Ga₃B₄P₇ (I-4m2, no. 119), -2% equibiaxial strain in (100)
functional: r2SCAN+D4
V/N: 14.4 Å³ per atom

Sn₂PbSi₅ (P-42m, no. 111), with the lattice vectors of Sn₂GeSi₅
functional: HISS
computed band gap E_g: 0.71 eV

niobium monosulfide (P-6m2, no. 187), +2% equibiaxial strain in (10-10)
functional: hybrid DFT (HSE06)
computed band gap E_g: 0.00 eV

ZnCd3Hg2Se4Te2 (Cm)
functional: hybrid DFT (HSE06)
enthalpy of formation: -0.57 eV per atom

InGaScAsS₃ (Cm, no. 8)
functional: DSH
computed band gap E_g: 1.91 eV

Ba₂VO₄ (I4/mmm, no. 139), +2% equibiaxial strain in (100)
functional: hybrid DFT (HSE06)
minimum optical phonon frequency ω_min at the Γ point (imaginary modes negative): -171.8 1/cm

B₂NP (P3m1, no. 156), -1.5% equibiaxial strain in (11-20)
functional: DFT (r2SCAN)
computed band gap E_g: 0.46 eV

FeAgNi (I4mm, no. 107)
functional: PBEsol+DMFT
computed band gap E_g: 0.00 eV

MnRh2Al3 (P4/mmm)
functional: rMS-RPBEl
net spin moment: 0.39 μ_B/atom

NbHfCN (I-4m2, no. 119)
functional: DFT (PBEsol)
average DOS within approximately ±0.2 eV of the Fermi level: 0.292 states/eV per atom
Hill-averaged shear modulus G_H: 194.2 GPa
VRH-averaged elastic modulus E: 474.8 GPa
single-crystal elastic constant C11: 659.7 GPa
single-crystal elastic constant C12: 113.6 GPa
single-crystal elastic constant C13: 110.0 GPa

L21 TiCu₂Al
functional: AM05
average DOS within approximately ±0.2 eV of the Fermi level: 0.410 states/eV per atom
mean Fermi speed: 5.137 10⁵ m/s

ordered NiGeS₀.₅Te₁.₅ (R3m, no. 160)
functional: optB88-vdW
computed band gap E_g: 0.00 eV